{"formula": "tetragonal (P42/nmc) ZrO2 with Ti on 6.25% of the cation sites", "case": "clamped to the polar phase's (001) plane at 0% biaxial strain, in its own lowest orientation, one quasi-random Zr30Ti2O64 cell", "xc": "r2SCAN+rVV10", "effective coordination number (ECN) of Ti": 4.4, "average length of bonds to Ti [angstrom]": 1.901, "effective coordination number (ECN) of Zr": 6.4, "average length of bonds to Zr [angstrom]": 2.139, "effective coordination number (ECN) of O": 3.1, "average length of bonds to O [angstrom]": 2.120}
{"formula": "antipolar orthorhombic Pbca HfO2 with a titanium cation fraction of 6.25%", "case": "ε_xx = ε_yy = +2% referred to the polar phase's (111) plane, this phase's own lowest-energy orientation, one SQS realization, Hf30Ti2O64", "xc": "r2SCAN+rVV10", "effective coordination number (ECN) of Ti": 6.2, "average length of bonds to Ti [angstrom]": 2.050, "effective coordination number (ECN) of Hf": 6.8, "average length of bonds to Hf [angstrom]": 2.147, "effective coordination number (ECN) of O": 3.4, "average length of bonds to O [angstrom]": 2.138}